Computed values

MoP (P-6m2), dissolved Sn, rich limits set by the pure elements or spontaneous vacancies, ignoring other compounds | DFT (r2SCAN) (remark: this method missed its lab check) | activation energy for P-vacancy-mediated diffusion at equilibrium under Mo-rich conditions, referenced to the most stable site 3.87 eV | Q (V_P mechanism, equilibrium, P-rich, from the most stable site) 5.28 eV